Calculated properties

We ran PBE on the (100) surface plane of CoNiGe2 (#31) (6.8 Å thick layer) and found that its mean distance to the nearest neighbour is 2.328 Å, its distance between the film's outermost nuclei is 5.120 Å and its shortest distance between two atoms is 2.310 Å. When the (100) surface of In2AlAs3 (I-4m2) (4.2 Å film) is calculated with HSE06@PBE, the ionization potential is 5.5 eV. When a neutral Se vacancy (next to 3 Ga) in InGaSe2 (P-6m2) (32-atom cell, from the pure elements) is calculated with LDA (remark: doubtful: it includes the strain energy of another functional's geometry), the defect formation energy is 3.2 eV. When a neutral missing nitrogen atom (VN) in Ba2N (#166) (36-site supercell, μ_Ba at the Ba-rich limit) is calculated with PBEsol, the defect formation energy is 0.5 eV.